Computed values

At the PBEsol level, Si₂Sn₂Sr (P3̄m1, no. 164) (uniaxial strain ∥ [0001]: +0.75%) (remark: doubtful) shows a DOS within ~0.2 eV of E_F of 0.271 states/eV per atom.

At the rev-vdW-DF2 level, SbSe₄Ta (P6̄m2, no. 187) (-3% equibiaxial strain in (0001)) shows a DOS within ~0.2 eV of E_F of 0.665 states/eV per atom, a strain-induced change in total energy of 21.53 meV/atom and a mean in-plane normal stress in the tension-positive convention of -4.713 GPa.

According to LDA, BiNbO₆Pb₂ (P4/mmm, no. 123) has a DOS within ~0.2 eV of E_F of 0.197 states/eV per atom.

According to LDA, B2 TiCo (Pm-3m) (-0.75% uniaxial strain along [111]) (remark: doubtful) has a DOS within ~0.2 eV of E_F of 1.297 states/eV per atom, a mean Fermi speed of 3.391 10⁵ m/s, a strain-induced change in total energy of 0.356 meV/atom and a longitudinal stress in uniaxial tension (+) or compression (−) of -1.296 GPa.

According to LDA (VWN), Sc2TlP3 (P-6m2) (at 5 GPa) (remark: doubtful) has a DOS within ~0.2 eV of E_F of 0.288 states/eV per atom.

At the PBE level, Ru2PtNi (P4/mmm) (on the lattice of Fe2PtNi) shows a DOS within ~0.2 eV of E_F of 1.436 states/eV per atom, a mean Fermi speed of 3.399 10⁵ m/s and a largest atomic spin magnetic moment of 0.000 μ_B.

At the PBEsol level, MoSi2-type Hf2Cu (I4/mmm) (on the lattice of Hf2Pd) shows a DOS within ~0.2 eV of E_F of 0.587 states/eV per atom and a mean Fermi speed of 3.644 10⁵ m/s.

At the LAK level, CGa₂O (P3m1, no. 156) (at a pressure of 10 GPa) shows a DOS within ~0.2 eV of E_F of 0.097 states/eV per atom.

According to TPSS, L12 FePd₃ (Pm3̄m, no. 221) has a DOS within ~0.2 eV of E_F of 0.814 states/eV per atom, a mean Fermi speed of 2.982 10⁵ m/s, a spin polarization near E_F of -51.17 % and a largest atomic spin magnetic moment of 3.300 μ_B. As measured, it has an ordered moment of 2.86 μB (for Fe, ordered alloy, neutron diffraction).

According to PBEsol, InPb₄Te₅ (I4/mmm, no. 139) (uniaxial strain ∥ [100]: -3%) (remark: doubtful: the k-mesh, or the interpolation on it, may be too coarse) has a DOS within ~0.2 eV of E_F of 0.166 states/eV per atom.

At the PBE level, La₂NiO₄ (I4/mmm, no. 139) shows a DOS within ~0.2 eV of E_F of 0.424 states/eV per atom, a spin polarization near E_F of -76.85 % and a largest atomic spin magnetic moment of 0.925 μ_B. Experimentally, La2NiO4 (phase not stated) has an ordered moment of 1.68 μB (for Ni, neutron diffraction).

At the revPBE level, θ-Ni2Si (P63/mmc) shows a DOS within ~0.2 eV of E_F of 0.549 states/eV per atom.

At the PBEsol level, P₂RuZn (R3m, no. 160) shows a DOS within ~0.2 eV of E_F of 0.705 states/eV per atom and a mean Fermi speed of 3.866 10⁵ m/s.

According to PBE, ordered Hf₀.₄Ti₀.₆N (R3̄m, no. 166) (+1% equibiaxial strain in (0001)) has a DOS within ~0.2 eV of E_F of 0.409 states/eV per atom, a strain-induced change in total energy of 2.970 meV/atom and a mean in-plane normal stress in the tension-positive convention of 4.702 GPa.

At the PBEsol level, TiMo3CN3 (P3m1) shows a DOS within ~0.2 eV of E_F of 0.306 states/eV per atom.

At the PBE level, PtAgCu4 (Pm) shows a DOS within ~0.2 eV of E_F of 0.290 states/eV per atom.